First-principles data

With GGA-PBEsol, we obtain for TaCuN2 (space group R-3m) (remark: doubtful: the gap is so narrow that the bands may be inverted) a mean electron effective mass of 0.24 m_e.
Calculations on SiSSe (space group Cmmm) (at 4 GPa) with r2SCAN+D3(BJ) yield a lowest optical phonon at the zone centre (negative if imaginary) of 66.79 cm⁻¹.